Calculations on an In atom (bonded to 6 O; 3.66 Å from the defect) at an O vacancy holding one H (charge -1; as H on metal; the missing O was bonded to 2 Ga and 1 Zn; nearest metals Ga at 1.9 Å, Zn at 2.1 Å, Ga at 2.7 Å, Ga at 3.1 Å and Zn at 3.4 Å) in glassy InGaZnO4 with DFT (r2SCAN) (remark: not checked against measurements; a learned potential made the glass; it may ionize in a larger cell; metals trap two of the electrons, and in HSE06 such forms are almost never as stable as charge +1; without the cell's charged background, about 0.2 eV higher per unit of positive charge; with the core hole its sign may differ) yield an In 1s XPS binding energy shift (initial-state approximation) referenced to the mean of all In sites in the defect-free film of -0.34 eV and a defect-induced initial-state shift in the In 1s binding energy of the same atom of -0.16 eV.